unmodified aluminum (111), ordered monolayer of the thiol C10H5F17S (R-SH → RS* + ½ H2, R = 1H,1H,2H,2H-perfluorodecyl); optB88-vdW on rev-vdW-DF2 geometries (remark: this kind of calculation missed its lab check); grafting density giving the lowest per-molecule energy (of 2.42, 2.9 and 3.63) 3.63 molecules/nm²
clean rutile GeO2(110), ordered monolayer of the alcohol C18H38O (R-OH → RO* + H*, R = octadecyl, H* on a surface anion); r²SCAN+rVV10 on rev-vdW-DF2 geometries (remark: this kind of calculation missed its lab check; sensitive to the slab's thickness; at one density or more, protons moved, so the layer isn't quite the equation's product); grafting density giving the lowest per-molecule energy (of 2.8, 3.74 and 4.2) 2.80 molecules/nm²
bare tetragonal SrTiO3(001), SrO-ended, ordered monolayer of the thiol C4H10S (R-SH → RS* + H*, R = butyl, H* on a surface anion); BEEF-vdW on rev-vdW-DF2 geometries (remark: this kind of calculation missed its lab check; at one density or more, protons moved, so the layer isn't quite the equation's product); grafting density σ with the lower energy per molecule (tested at 3.3 and 4.95) 3.30 molecules/nm²
unmodified rhodium (111), ordered monolayer of the alcohol C18H38O (R-OH → RO* + ½ H2, R = octadecyl); optB88-vdW on rev-vdW-DF2 geometries (remark: this kind of calculation missed its lab check); grafting density giving the lowest per-molecule energy (of 4.02, 4.6 and 5.36) 4.02 molecules/nm²
unmodified iridium (111), ordered monolayer of the thiol C6H5F9S (R-SH → RS* + ½ H2, R = 1H,1H,2H,2H-perfluorohexyl); r²SCAN+rVV10 on rev-vdW-DF2 geometries (remark: this kind of calculation missed its lab check); grafting density giving the lowest per-molecule energy (of 2.24, 2.62 and 3.14) 2.62 molecules/nm²
pristine (110) face of RuO2, ordered monolayer of C6H6O (R-OH → RO* + H*, R = phenyl, H* on a surface anion); r²SCAN+rVV10 on rev-vdW-DF2 geometries (remark: this kind of calculation missed its lab check; r2SCAN+rVV10's magnetism here may be an artefact; at one density or more, without spin, though the layer may be magnetic); grafting density giving the lowest per-molecule energy (of 2.55, 3.4 and 5.1) 2.55 molecules/nm²
bare wurtzite ZnO(10-10), ordered monolayer of the alcohol C10H5F17O (R-OH → RO* + H*, R = 1H,1H,2H,2H-perfluorodecyl, H* on a surface anion); BEEF-vdW on rev-vdW-DF2 geometries (remark: this kind of calculation missed its lab check; at one density or more, protons moved, so the layer isn't quite the equation's product); grafting density giving the lowest per-molecule energy (of 1.99, 2.39 and 2.98) 1.99 molecules/nm²
unmodified platinum (111), ordered monolayer of the carboxylic acid C13H23F3O2 (R-COOH → RCOO* + ½ H2, R = 12,12,12-trifluorododecyl); r²SCAN+rVV10 on rev-vdW-DF2 geometries (remark: this kind of calculation missed its lab check); grafting density giving the lowest per-molecule energy (of 3.75, 4.28 and 5) 4.28 molecules/nm²
pristine (10-10) face of GaN, ordered monolayer of the carboxylic acid C11H5F17O2 (R-COOH → RCOO* + H*, R = 1H,1H,2H,2H-perfluorodecyl, H* on a surface anion); BEEF-vdW on rev-vdW-DF2 geometries (remark: this kind of calculation missed its lab check); grafting density giving the lowest per-molecule energy (of 2.03, 2.43 and 3.04) 3.04 molecules/nm²
bare CoSi2(111), ending in a Si-Co-Si trilayer, ordered monolayer of the thiol C8H18S (R-SH → RS* + ½ H2, R = octyl); optB88-vdW on rev-vdW-DF2 geometries (remark: this kind of calculation missed its lab check); grafting density giving the lowest per-molecule energy (of 3.28, 4.1 and 5.47) 3.28 molecules/nm²
pristine (110) face of NiAl, ordered monolayer of the amine C4H11N (R-NH2 → RNH2*, R = butyl); rev-vdW-DF2 (remark: this kind of calculation missed its lab check); grafting density σ with the lower energy per molecule (tested at 3.46 and 4.33) 3.46 molecules/nm²
pristine (10-10) face of AlN, ordered monolayer of the thiol C11H24OS (R-SH → RS* + H*, R = 11-hydroxyundecyl, H* on a surface anion); optB88-vdW on rev-vdW-DF2 geometries (remark: this kind of calculation missed its lab check); grafting density giving the lowest per-molecule energy (of 2.59, 3.24 and 4.32) 4.32 molecules/nm²